## monoclinic HfO2 in P21/c, Ti on Hf's site next to Y on Hf's site, charge 0, spin 1/2, about C1 symmetry, nucleus: O with 1 Ti at 1.87 Å, 1 Hf at 2.13 Å and 1 Y at 2.46 Å, 2.26 Å from the atom with the most spin
DFT-HSE06 results
remark: a lower, rearranged state exists
¹⁷O Fermi contact term: -39.9 MHz
anisotropic ¹⁷O hyperfine coupling constant b (A∥ = a + 2b): -45.0 MHz
¹⁷O quadrupolar coupling constant C_Q: -4.37 MHz
asymmetry parameter η: 0.75
local spin population from Voronoi analysis: 0.278 electrons
PAW-sphere s spin population of the atom: 0.007 electrons

## hydroxylated α-Al2O3(0001) (15.3 bridging OH/nm²), C atom (in a molecule with no bond to the surface; bonded to 2 H, O and C; one of 3 alike) of intact adsorbed (3-aminopropyl)triethoxysilane, θ = 0.73 nm⁻²
r2SCAN ΔSCF on r2SCAN+rVV10 geometries results
remark: its lab check passed, but had no case like this
BE(C 1s) relative to E_vac of the surface prior to adsorption (single-line experimental calibration): 291.39 eV

## N on Si's site with added H near the interface of nitrided SiO2 on Si(001), z = 7.6 Å into Si, with z = 0 at interface 1
DFT-r2SCAN results
remark: one site in one model; the passivant doesn't stay bonded at the defect; not checked against measurements
H binding energy at fixed charge state q = 0 (free-atom reference, positive = bound): 2.95 eV
energy gained on binding a free hydrogen atom when the Fermi level lies at the valence band maximum of silicon: 2.86 eV
E_bind (isolated H atom reference, E_F = E_V + E_g/2 of Si, > 0 if bound): 2.95 eV
hydrogen binding energy referenced to the free atom for a Fermi level at the silicon conduction band edge (positive when bound): 2.87 eV

## cyclo[C(CH3)(SiCl3)CHCHCHCH]* → (MeCp)* + SiCl3* on the Si-terminated ZrSi2(021) surface (axes c < a < b)
optB88-vdW//rev-vdW-DF2 results
remark: not checked against measurements
ΔE of reaction with adsorbates at infinite separation: -1.04 eV

## BAs in F-43m, in uniaxial strain normal to (111), lateral lattice held
DFT-r2SCAN results
true stress at 16.5% elongation: 27.3 GPa
true stress at 18% elongation: 25.4 GPa

## amorphous In-Ga-Zn-O (In:Ga:Zn = 2:3:1), Zn atom (neighbours O at 1.91, 1.97, 2.01 and 2.05 Å; nearest metal Ga at 2.85 Å; 1.71 Å from the defect) at an O vacancy (charge +2; the missing O was bonded to 1 In, 1 Ga and 1 Zn; nearest metals Zn at 1.7 Å, Ga at 1.9 Å, In at 2.3 Å, Ga at 3.5 Å and Ga at 3.8 Å)
DFT-r2SCAN results
remark: such values missed their lab check; a learned potential made the glass
QCC C_Q for Zn-67: -25.0 MHz
electric field gradient asymmetry parameter: 0.59

## cubic niobium metal in Im-3m, vacancy-mediated migration of Sc, replacing niobium, with a niobium-site vacancy as its partner
RPBE on r2SCAN geometries results
remark: not checked against measurements
activation energy for migration in three dimensions: 0.64 eV
peak energy of the highest impurity–vacancy exchange step, measured from the most strongly bound impurity–vacancy pair: 0.25 eV
vacancy–solute binding energy, positive for attraction: 0.48 eV

## bilayer of α-In2Se3-type In2Te3 (fourfold side down) sliding from AbBcA BcCaB to AbBcA CaAbC stacking, sites labeled bottom to top, uppercase for anions and lowercase for cations
rev-vdW-DF2 results
remark: not checked against measurements; a layer's own planes slip at some shifts, so it may keep its form only by symmetry
lattice constant a (taken from the isolated layer and kept fixed): 4.347 Å

## amorphous Ga-Zn oxide (Ga:Zn = 1:1), O atom (of a hydroxyl; neighbours Ga at 1.88 Å (which has 4 O), Zn at 2.07 Å (5 O), Zn at 2.27 Å (5 O); H at 1.001 Å; 1.0 Å from the defect) at interstitial H (charge +1; as a hydroxyl; nearest metals Ga at 2.2 Å, Zn at 2.4 Å, Zn at 2.5 Å, Zn at 2.6 Å and Ga at 2.7 Å), 1 eV broadening, energy scale calibrated to ZnO's measured peak
LAK with a full core hole on r2SCAN geometries results
remark: not checked against measurements; a learned potential made the glass
O K-edge XANES peak cross-section (only peak): 1.49 Mb

## amorphous In-Ga mixed oxide with a molar In-to-Ga ratio of 1:2, O atom (bonded to 1 In and 2 Ga; 2.42 Å from the defect) at interstitial H (charge -1; as H on metal; nearest metals Ga at 1.6 Å, In at 2.5 Å, Ga at 2.7 Å, Ga at 2.8 Å and In at 3.5 Å)
HSE06 on r2SCAN geometries results
remark: such values missed their lab check; a learned potential made the glass; usually not the lowest form at this charge; includes a lasting rearrangement of the glass
oxygen-17 quadrupolar coupling C_Q: 6.73 MHz

## magnesia, Rh incorporated on the Mg sublattice, spin magnetic moments of 1 and 2 μB in charge states 0 and -1, respectively
DD-r2SCAN + one-dimensional multiphonon theory with HSE06 coupling results
remark: the carrier changes its orbital on the way; depends on where the coupling is taken; such values missed their lab check badly, and real capture can be far faster
direct multiphonon electron capture cross-section at 300 K, charge state 0: 8.2e-21 cm²

## lone Pd ad-atom on Ag(111), no reaction with the surface
RPBE results
remark: the same calculation in r2SCAN+rVV10 missed its lab check
E_bind vs. free atom (> 0 if bound): 2.07 eV

## amorphous In-Ga-Zn-O (In:Ga:Zn = 5:1:6), In atom (with a share of the trapped electrons; neighbours O at 2.16, 2.23 and 2.29 Å; nearest metal Zn at 2.89 Å; 2.73 Å from the defect) at interstitial H (charge -1; as a hydroxyl; nearest metals Zn at 2.5 Å, Zn at 2.6 Å, Ga at 2.7 Å, In at 2.7 Å and In at 2.8 Å)
r2SCAN ΔSCF results
remark: not checked against measurements; a learned potential made the glass; it may ionize in a larger cell; metals trap two of the electrons, and in HSE06 such forms are almost never as stable as charge +1; includes a lasting rearrangement of the glass; without the cell's charged background, about 0.2 eV higher per unit of positive charge
In 3d BE shift vs. mean In BE of the defect-free film: -0.24 eV

## wurtzite ZnO in P63mc, Os on Zn's site, charge +1, spin 3/2, about Cs symmetry, nucleus: O with 3 Zn at 1.95 to 1.97 Å and 1 Os at 2.25 Å, 2.25 Å from the atom with the most spin
DFT-HSE06 results
remark: the ground state is unsure
spin-up minus spin-down p occupation in the atom's PAW sphere: 0.113 electrons

## zinc(II) selenide, H in an interstitial position, charge -1, C2v symmetry, local vibrational mode: the 2nd highest of 3
DFT-r2SCAN results
remark: the structure may be metastable in r2SCAN
change in harmonic wavenumber upon deuteration at the defect's H site: -316.7 cm^-1
H/D wavenumber ratio in the harmonic approximation on deuteration of the defect: 1.406

## reaction H2* → 2 H* on Ni-terminated δ-Ni2Si(100) (axes b < a < c) precovered with 11.5 H per nm², A = 1.05 nm²
harmonic transition-state theory on RPBE//rev-vdW-DF2 results
log10 k_f(200 °C) in s⁻¹: 7.1
log10 k_f(300 °C) in s⁻¹: 8.1
log10 k_f(400 °C) in s⁻¹: 8.9
lg(k_rev/s⁻¹) at 300 °C, site-normalised, unit coverages: 12.9
log10(s_r) at 300 °C, with s_r the reactive sticking coefficient without blocking by the layer: -6.7

## free-standing pentagonal PdS2 ML with F on one S site
r2SCAN+rVV10+SOC results
remark: such values missed their lab check
(+/0) charge transition level above the VBM: -1.35 eV
(+/0) charge transition level below the CBM: 2.76 eV
charge-state transition energy E(+1/0) on the absolute vacuum scale: -7.09 eV
(0/-) charge transition level above the VBM: 1.28 eV
(0/-) charge transition level below the CBM: 0.13 eV
charge-state transition energy E(0/-1) on the absolute vacuum scale: -4.46 eV

## amorphous In-Ga oxide (In:Ga = 1:5), O atom (bonded to 1 In and 2 Ga; 3.50 Å from the defect) at interstitial H (charge -1; as a hydroxyl; nearest metals Ga at 2.2 Å, Ga at 2.4 Å, In at 2.7 Å, In at 3.0 Å and Ga at 3.2 Å)
LAK on r2SCAN geometries results
remark: such values missed their lab check; a learned potential made the glass; metals trap two of the electrons, and in HSE06 such forms are almost never as stable as charge +1; includes a lasting rearrangement of the glass
oxygen-17 quadrupolar coupling C_Q: 3.83 MHz

## gas-phase conversion of RhCl(CO)2 to Rh(CH3CH2O)(CO)2 via protonolysis by CH3CH2OH with release of HCl
PBE0-D3(BJ)//ωB97X-D3(BJ) results
remark: the same calculation in ωB97M-V missed its lab check on transition metals' reaction enthalpies
heat of reaction ΔH at 298 K: 51.9 kJ/mol

## diamond-cubic Ge in Fd-3m, C on Ge's site next to interstitial H, at the measured lattice, charge 0, spin 1/2, about C3v symmetry, nucleus: C with 1 H at 1.11 Å and 3 Ge at 2.05 to 2.06 Å, part of the defect, 3.28 Å from the atom with the most spin
DD-PBE0 on HSE06 geometries results
isotropic ¹³C hyperfine coupling constant: 82.4 MHz
dipolar ¹³C hyperfine coupling constant T (A∥ = a_iso + 2T): 6.30 MHz
local spin population from Voronoi analysis: 0.060 electrons

## In2O3 (amorphous), reaction In-O + NH3 → In-NH2 + H-O of one molecule with one In-O bond, single representative site, r(In–O) = 2.24 Å, 6 O on the attacked In, 4 In on the leaving O, angles to the bond 99°/100°/103°
transition-state theory on r2SCAN+rVV10 results
remark: not checked against measurements; a learned potential made the glass; other bonds change too; may be several orders of magnitude too high; the search is unsure in glasses with a metal; includes the molecule's move from another atom, where it may react more easily; rough, as the saddle's unstable mode wasn't resolved; the attacked bond doesn't fully break; no tunnelling or back reaction
log10 rate coefficient (s⁻¹, molecule already at the bond, 25 °C): -1.9

## hexagonal gallium(III) nitride in P6_3mc, Sc replacing Ga at a mixed edge–screw threading dislocation with an a+c Burgers vector, 1/3⟨11-23⟩(1-100) slip system, dislocation line along [0001], lowest-energy core configuration found, 1 defect per 10.4 Å of dislocation length
DFT-r2SCAN results
remark: this method missed its lab check in Si; may not be converged with the cell's size
segregation energy to the dislocation for charge state 0, sign chosen so that positive means attraction: 1.33 eV

## amorphous In-Ga mixed oxide with a molar In-to-Ga ratio of 2:1, O atom (bonded to 1 In and 3 Ga; 2.68 Å from the defect) at an O vacancy holding two H (charge 0; as two H on metals; the missing O was bonded to 1 In and 2 Ga; nearest metals Ga at 2.0 Å, Ga at 2.1 Å, In at 2.4 Å, In at 2.9 Å and Ga at 3.6 Å)
LAK on r2SCAN geometries results
remark: such values missed their lab check; a learned potential made the glass
oxygen-17 quadrupolar coupling C_Q: 2.10 MHz

## amorphous In-Ga-Zn-O (In:Ga:Zn = 5:1:3), H atom (neighbours In at 1.84 Å (which has 4 O), In at 1.91 Å (5 O); nearest O at 2.52 and 2.77 Å) at an O vacancy with one H 2.4 Å away (charge 0; as H on metal; the missing O was bonded to 2 In, 1 Ga and 1 Zn; the metals nearest to the vacant site are In at 2.0 Å, In at 2.0 Å, In at 2.6 Å, In at 3.3 Å and Ga at 3.5 Å)
DFT-r2SCAN results
remark: not checked against measurements; a learned potential made the glass; the structure isn't a minimum in HSE06; it may ionize in a larger cell; this form is never the stable one in HSE06
¹H Fermi contact hyperfine coupling: 31.3 MHz
¹H hyperfine coupling tensor principal component (smallest in magnitude): 29.9 MHz
¹H hyperfine coupling tensor principal component (intermediate in magnitude): 30.2 MHz
principal value of A(¹H) with the largest magnitude: 33.7 MHz